Computed values

formula  case  method  remark  trap energy E_T − E_V for the +1/0 transition, with E_V of 4H-SiC [eV]  trap energy E_T − E_V for the 0/-1 transition, with E_V of 4H-SiC [eV]
C on Si's site with added H near the interface of nitrided SiO2 on the polar faces of 4H-SiC  3.2 Å into the 4H-SiC from interface 1, the Si face, (0001), of 4H-SiC against nitrided SiO2  r2SCAN meta-GGA  one site in one model; the passivant doesn't stay bonded at the defect; the same calculation in HSE06 missed its lab check  1.18  1.59